Calculated properties

Compound	System	Method	Remark	Principal HFCC A(⁷³Ge), smallest in magnitude [MHz]	Germanium-73 hyperfine tensor eigenvalue with the middle absolute value [MHz]	Principal ⁷³Ge HFCC of greatest magnitude [MHz]
diamond-cubic germanium	substitutional Si dopant paired with H in an interstitial position, at the measured lattice, charge 0, spin 1/2, about C3v symmetry, nucleus: Ge with 1 H at 1.74 Å and 3 Ge at 2.41 to 2.42 Å, with the most spin	hybrid DFT (HSE06)	this charge is never the stable one; probably depends on the cell's size; the isotropic part lacks core polarization	-61.6	-61.6	-104
zinc-blende Si0.5Ge0.5	Mn in an interstitial position, an ordered alloy, charge +2, spin 5/2, about Td symmetry, nucleus: Ge with 4 Si at 2.40 Å, 4.91 Å from the atom with the most spin, mean of 4 alike	hybrid DFT (HSE06)	the isotropic part lacks core polarization	-0.61	-0.61	-1.41